DFT results

Q: What does r2SCAN give for Nb at the Σ5 (001) twist grain boundary in bcc Mo (one solute atom per 0.99 nm²) (remark: not checked against measurements)?
A: The solute segregation energy at the as-cleaved fracture surface, no redistribution to more stable sites, relative to a substitutional site in bulk Mo (negative means attraction to the surface) is -0.13 eV.